Al4 As1 In1 N4 (I-4, No. 82); PET-OMAD-S+D3(BJ) (machine-learned potential); lowest optical phonon frequency at Γ (imaginary shown as negative) 144.2 cm^-1
Cu1 Ga1 Ni2 (P4/mmm, No. 123); PET-OMat-S (machine-learned potential); lowest optical phonon frequency at Γ (imaginary shown as negative) 150.3 cm^-1
Mo1 Re2 S6, two-dimensional crystal; HSE06 (remark: doubtful: this k-mesh is coarse for a metal); work function Φ 4.21 eV
Cl3 In2 Na1 (Immm, No. 71); r²SCAN; hole eff. mass (directional harmonic avg.) 0.634 m0